Simulation summary

compound & system & functional & remark & standard Gibbs free energy change at 25 °C [kJ/mol] \\
\hline
the aqueous conversion of [MoO3(C7H4O3)(H2O)]²⁻ (distorted octahedral, singlet, ligand bound by 1 carboxyl O and 1 phenolic O) to [MoO3(C7H4O3)]²⁻ (trigonal bipyramidal, singlet, ligand bound by 1 carboxyl O and 1 phenolic O) & balanced by liquid water; ligand, in any protonation state: salicylate & r2SCAN-D4/SMD//B3LYP-D4 with no outer waters & not checked against measurements & -7.4 \\
aqueous conversion of [Pt(C3H2O4)(OH)2(H2O)2] (octahedral, singlet, ligand bound by 2 carboxyl O) to [Pt(C3H3O4)(OH)3(H2O)2] (octahedral, singlet, ligand bound by 1 carboxyl O, protonated at carboxyl O) & balanced by liquid water; ligand, in any protonation state: malonate & ωB97M-V/SMD//B3LYP-D4 with no outer waters & not checked against measurements & 16.6 \\
aqueous conversion of [Cd(C2O4)2(H2O)2]²⁻ (distorted octahedral, singlet, ligand bound by 4 carboxyl O) to [Cd(C2O4)2(H2O)]²⁻ (trigonal bipyramidal, singlet, ligand bound by 4 carboxyl O) & balanced by liquid water; ligand, in any protonation state: oxalate & LC-ωPBE-D3(BJ)/SMD//B3LYP-D4 with no outer waters & not checked against measurements & -5.2 \\
the aqueous conversion of [Ga(C3H4N2)2(OH)(H2O)3]²⁺ (octahedral, singlet, ligand bound by 2 ring N, protonated at ring N ×2) to [Ga(C3H4N2)2(OH)(H2O)2]²⁺ (trigonal bipyramidal, singlet, ligand bound by 2 ring N, protonated at ring N ×2) & balanced by liquid water; ligand, in any protonation state: imidazole & ωB97M-V/SMD//B3LYP-D4 with no outer waters & not checked against measurements & 2.3 \\
aqueous conversion of [Pb(C2H3N3)2(H2O)3]²⁺ (roughly square pyramidal, singlet, ligand bound by 2 ring N, protonated at ring N ×2) to [Pb(C2H3N3)2(H2O)2]²⁺ (seesaw, singlet, ligand bound by 2 ring N, protonated at ring N ×2) & balanced by liquid water; ligand, in any protonation state: 1,2,4-triazole & r2SCAN-D4/SMD//B3LYP-D4 with no outer waters & not checked against measurements & -1.0 \\
aqueous conversion of [Ge(C2H5NO2)(OH)(H2O)]⁺ (trigonal pyramidal, singlet, ligand bound by 1 carboxyl O, protonated at amine N) to [Ge(C2H4NO2)(H2O)]⁺ (trigonal pyramidal, singlet, ligand bound by 1 amine N and 1 carboxyl O) & balanced by liquid water; ligand, in any protonation state: glycinate & LC-ωPBE-D3(BJ)/SMD//B3LYP-D4 with no outer waters & not checked against measurements & 1.2 \\
aqueous conversion of [Sc(NO3)(OH)(H2O)4]⁺ (distorted pentagonal bipyramidal, singlet, ligand bound by 2 O) to [Sc(NO3)(OH)(H2O)3]⁺ (octahedral, singlet, ligand bound by 2 O) & balanced by liquid water; ligand, in any protonation state: nitrate & ωB97M-V/SMD//B3LYP-D4 with no outer waters & not checked against measurements & 20.4 \\
aqueous conversion of [MoOF(OH)3(H2O)]⁻ (octahedral, doublet) to [MoOF(OH)3]⁻ (trigonal bipyramidal, doublet) & balanced with H2O(l) & ωB97M-V/SMD//B3LYP-D4 with 12 explicit outer waters and a learned potential's vibrations & not checked against measurements; unsure by about 10 kJ/mol & 9.0 \\
aqueous conversion of [TiF(OH)2(H2O)3] (octahedral, doublet) to [TiF(OH)2(H2O)2] (trigonal bipyramidal, doublet) & balanced with H2O(l) & PBE0-D3(BJ)/SMD//B3LYP-D4 with no outer waters & not checked against measurements & -3.1 \\
aqueous conversion of [Sc(SO4)(OH)(H2O)5] (pentagonal bipyramidal, singlet, ligand bound by 1 sulfuryl O) to [Sc(SO4)(OH)(H2O)4] (octahedral, singlet, ligand bound by 1 sulfuryl O) & balanced by liquid water; ligand, in any protonation state: sulfate & ωB97M-V/SMD//B3LYP-D4 with 12 explicit outer waters and a learned potential's vibrations & not checked against measurements; unsure by about 10 kJ/mol & 11.0 \\
aqueous conversion of [Cu(C10H8N2)(H2O)4]²⁺ (octahedral, doublet, ligand bound by 2 ring N) to [Cu(C10H8N2)(H2O)3]²⁺ (square pyramidal, doublet, ligand bound by 2 ring N) & balanced by liquid water; ligand, in any protonation state: 2,2′-bipyridine & PBE0-D3(BJ)/SMD//B3LYP-D4 with no outer waters & not checked against measurements & 2.8 \\
aqueous conversion of [Zr(C4H4O6)(OH)(H2O)4]⁺ (distorted pentagonal bipyramidal, singlet, ligand bound by 1 alcohol O and 1 carboxyl O, protonated at alcohol O and carboxyl O) to [Zr(C4H4O6)(OH)(H2O)3]⁺ (capped trigonal prismatic, singlet, ligand bound by 1 alcohol OH and 2 carboxyl O, protonated at alcohol O and coordinated alcohol O) & balanced by liquid water; ligand, in any protonation state: L-tartrate & ωB97M-V/SMD//B3LYP-D4 with no outer waters & not checked against measurements & 7.5 \\